Computed values

[HSE06] zircon (ZrSiO₄), v_{O}-Hᵢ complex, charge 0, spin 1/2, about Cs symmetry, nucleus: H with 1 Si at 1.47 Å and 1 Zr at 2.36 Å, part of the defect, 2.81 Å from the atom with the most spin (remark: this charge is never the stable one): smallest-magnitude principal value of the ¹H hyperfine tensor = -12.1 MHz, intermediate-magnitude principal value of the ¹H hyperfine tensor = 15.7 MHz, strongest principal component of the ¹H hyperfine interaction = -19.2 MHz